First-principles data

HSE06 run on V_Si near the interface of SiO2 on a strain-relaxed Si0.5Ge0.5(001) substrate, 8.9 Å into the Si0.5Ge0.5 from interface 2, at a site bonded to 2 Ge + 2 Si (remark: one site in one model) finished: M_tot (spin) for charge state -3 = 1 Bohr magnetons, minimum Si-Ge distance across the vacancy (q = -3) = 3.03 angstrom, largest atomic Hirshfeld spin population, on Si, charge state -3 = 0.28 Bohr magnetons
HSE06 run on hafnon (hafnium(IV) silicate), Va_O–La_Hf pair, in its lowest form at each charge (remark: the supercell may bias an open shell's anisotropy; not checked against measurements) finished: ΔE_f (q = -2, E_F = E_VBM) at a hydrostatic volume change ΔV/V_0 = -1.5% = 303 meV, ΔE_f (q = -2, E_F = E_VBM) at a hydrostatic volume change ΔV/V_0 = +1.5% = -316 meV, formation enthalpy change of the defect in charge state -2 with -2% equibiaxial strain in the (001) plane, Fermi energy at the valence-band edge = 383 meV, formation enthalpy change of the defect in charge state -2 with +2% equibiaxial strain in the (001) plane, Fermi energy at the valence-band edge = -420 meV, formation energy at -1% strain under [100] uniaxial stress relative to the unstrained crystal, charge state -2, energetically most favourable orientation, Fermi level at the valence band maximum = 41 meV, formation energy at +1% strain under [100] uniaxial stress relative to the unstrained crystal, charge state -2, energetically most favourable orientation, Fermi level at the valence band maximum = -146 meV
r²SCAN-D4/SMD//B3LYP-D4 run on aqueous-phase silicon–nitrogen bond hydrolysis assisted by NH3 in silicon nitride modeled as the Si(OH)2F-NHSiH3 cluster, 3 further explicit waters, etchant at 1 mol/L, associative path (remark: this method missed its lab check; ωB97M-V's Si-N barriers are far below those from measured etch rates) finished: free energy of activation ΔG_act (25 °C, max. rise from reactants or any prior minimum) = 34.5 kJ/mol, decadic logarithm of the Eyring–Polanyi rate per bond in s⁻¹ at 25 °C with etchant at 1 mol dm⁻³ = 6.7
HSE06 on r²SCAN geometries run on amorphous indium-zinc oxide (1:1 In:Zn), O atom (bonded to 3 In and 1 Zn at 2.00 to 2.31 Å), defect-free, quenched sample 7 (remark: such values missed their lab check; a learned potential made the glass) finished: ¹⁷O quadrupolar coupling constant C_Q = 2.82 MHz
PBEsol on HSE06 geometries run on beta-Ga2O3 (space group C2/m), In on Ga's site next to a vacancy of O, charge +1, spin 1/2, on the Ga site with 4 O at a mean 1.84 Å and the O site with 3 Ga at a mean 1.91 Å, about Cs symmetry, nucleus: O with 4 Ga at 1.92 to 2.08 Å, 3.99 Å from the atom with the most spin (remark: this charge is never the stable one; the sign means little, as η is near 1) finished: ¹⁷O C_Q = -2.36 MHz
HSE06 on r²SCAN geometries run on amorphous In-Ga-Zn oxide (In:Ga:Zn = 2:3:1), Ga atom (bonded to 4 O; 3.65 Å from the defect) at interstitial H (charge -1; as H on metal; nearest metals Zn at 1.6 Å, Ga at 1.7 Å, Ga at 3.2 Å, Ga at 3.5 Å and Zn at 3.6 Å) (remark: such values missed their lab check; a learned potential made the glass; usually not the lowest form at this charge) finished: ⁷¹Ga quadrupole coupling constant (C_Q) = 24.3 MHz
r²SCAN+rVV10 run on SiHMe3 adsorbed on amorphous Al2O3 with 7.2 F per nm², coverage 0.90 per nm², intact (remark: not checked against measurements; one small patch, and a learned potential made the glass; the surface is metastable, as it has a lower form) finished: E_slab+ads − E_slab − E_ads,free = -0.91 eV
rev-vdW-DF2 run on the reaction Ru(cymene)(chd)* → Ru(cyclo[C(C(CH3)2)CHCHC(CH3)CHCH])(chd)* + H* on Ru(0001) precovered with 7.5 O per nm², 1.59 nm² cell, chd: 1,3-cyclohexadiene, cymene: p-cymene finished: stretched C-H bond length in the TS geometry (bond breaking) = 1.74 angstrom, absolute value of the transition-state imaginary frequency, frozen slab = 684 cm⁻¹, Q_ads^TS (Bader, net) = 0.53 e, change in forward activation energy on including zero-point energy = -0.20 eV
r2SCAN run on C-type yttrium sesquioxide, point defect Cu_Y, on the Y site with 6 O neighbours at a mean 2.28 Å, net spin 2 μB at charge 0 and 1 μB at charge -1, in a metastable form at charge 0 (remark: such values missed their lab check) finished: FWHM at 0 K of the luminescence from electron capture by a centre of charge 0 = 0.42 eV
CCSD(T)//ωB97X-D3(BJ) run on gas-phase dissociative electron attachment e⁻ + Ru(MeCp)H → Ru(MeCp) + H⁻ (remark: not checked against measurements; some of this molecule's thresholds have a large triples correction) finished: thermodynamic energy threshold E_thr at 0 K = 2.61 eV
CCSD(T)//ωB97X-D3(BJ) run on gas-phase dissociative electron attachment e⁻ + ZnMe(iBu) → ZnMe + iBu⁻ (remark: not checked against measurements) finished: thermodynamic energy threshold E_thr at 0 K = 3.05 eV
r²SCAN on HSE06 geometries run on A-lanthanum sesquioxide, Va_La–N_O pair, charge -3, spin 1/2, on the O site with 6 La at a mean 2.73 Å, about C1 symmetry finished: total net spin on lanthanum atoms = 0.05 electrons, total net spin on nitrogen atoms = 0.88 electrons, total net spin on oxygen atoms = 0.07 electrons
r²SCAN+rVV10 on rescaled rev-vdW-DF2 geometries run on a layer of atomic H on the N-terminated ε-TaN(10-11) surface, 9.5 H atoms/nm² (remark: the same calculation in rev-vdW-DF2 missed its lab check on pure metals) finished: mean E_ads per H vs. ½ H2(g), negative = exothermic = -0.77 eV
HISS + one-dimensional multiphonon theory with HSE06 coupling run on α-quartz silicon(IV) oxide, Li_i–N_O pair, net spin 1 μB at charge -1 and 0 μB at charge -2, in a metastable form at charge -2 (remark: one charge is never the lowest (negative U); a lower electronic state was found; the pair isn't bound at some charges; the repulsion is overstated; such values missed their lab check badly, and real capture can be far faster) finished: direct NMP electron capture cross section, 300 K, charge state -1 = 8.8e-24 cm²
DD-PBE0 on HSE06 geometries run on o-hafnium(IV) oxide (space group Pca2_1), point defect Sc_Hf, charge 0, spin 1/2, about C1 symmetry, nucleus: O with 3 Hf at 2.03 to 2.21 Å, 2.59 Å from the atom with the most spin (remark: a lower, rearranged state exists; the electron may be partly the host's own) finished: Fermi contact hyperfine coupling a_iso of ¹⁷O = -12.3 MHz, anisotropic ¹⁷O hyperfine coupling constant b (A∥ = a + 2b) = -14.6 MHz, ¹⁷O C_Q = 2.08 MHz, spin-up minus spin-down electron count in the atom's Voronoi cell = 0.084 electrons
r2SCAN run on added carbon atom in amorphous Ta4N, in one cell, at the highest saddle of the easiest endless path, with nearby atoms Ta 2.01, Ta 2.02, Ta 2.11, Ta 2.20 Å away (remark: a learned potential made the glass; no mode is imaginary here, as the unstable one also moves the host) finished: C vibrational frequency (frozen host, lowest of three modes) = 66 cm⁻¹, C local vibrational mode (LVM) frequency (middle of three, fixed host) = 664 cm⁻¹, highest of the three C vibrational frequencies with host atoms fixed = 888 cm⁻¹